With PBE0-D3(BJ)/SMD//B3LYP-D4, we obtain for the cleavage of the Si-N bond in Si(NHSiH$_3$)$_2$F-NHSiH$_3$ (Si3N4 cluster model) by aqueous HF in the presence of H$_3$PO$_4$ (associative route in 1 M pre-associated etchant with 3 extra explicit solvent waters) (remark: this method missed its lab check) a ΔG for forming the fourth intermediate, an adduct, from the isolated reactants at 25 °C of 3.5 kJ mol⁻¹ and a relative free energy ΔG of the adduct IM5 at 25 °C (separated reactants taken as zero) of -43.2 kJ mol⁻¹. With ωB97M-V/SMD//B3LYP-D4, we obtain for HF/H$_3$PO$_4$ attack on the Si–O bond of Si(NH$_2$)$_2$(OH)–OSiH$_3$ (SiON cluster model) in water (associative route in 1 M pre-associated etchant with 3 extra explicit solvent waters) (remark: this method missed its lab check) a ΔG for forming the fourth intermediate, an adduct, from the isolated reactants at 25 °C of -73.6 kJ mol⁻¹, a relative free energy ΔG of the adduct IM5 at 25 °C (separated reactants taken as zero) of -63.8 kJ mol⁻¹, a free-energy change at 25 °C on going from the separated reactants to the sixth transition state (cleavage of the Si-O bond) of -40.1 kJ mol⁻¹ and a ΔG$_{PC}$ relative to isolated reactants (T = 25 °C) of -73.6 kJ mol⁻¹.